Simulation summary

Task: estimate the r²SCAN result for PbCdCu2S3Te in Cm.
Answer: formation energy -0.4 eV/atom

Q: What does r²SCAN give for Ti2YS4I in P4/mmm ((001)-plane biaxial strain: -3%)?
A: The strain normal to the (001) plane is 4.091 %.

Q: What does PET-OMat-S (machine-learned potential) give for MgIn2GeN4 in I-42m?
A: The volume is 14 Å³/atom.

Task: estimate the HSE result for BeCdMg4S6 in P2/m.
Answer: volume 18 Å³/atom

Q: What does mBJ give for TaNO2F6 in C2/m?
A: The calculated smallest direct gap is 4.744 eV.

Q: What does MEAM (force field) give for Co3Mn in P4/mmm?
A: The bulk modulus is 187 GPa.

Q: What does HSE12s give for Au3Mg5 in Cmmm?
A: The calculated band gap is 0.0 eV.

Task: estimate the GGA-PBEsol result for GeI2 in P6_3mc.
Answer: mean electron effective mass 0.28 m_e